## Mg3Y3PtCuAl (space group P3)
LDA results
near-Fermi-level density of states (DOS, window half-width ≈ 0.4 eV): 0.719 states/eV per atom

## Zn5CdTe6 (space group P3m1, no. 156)
DD-r2SCANH results
computed widest DOS gap near the Fermi level EF: 2.159 eV
computed energy separation between the highest filled and lowest empty states: 2.159 eV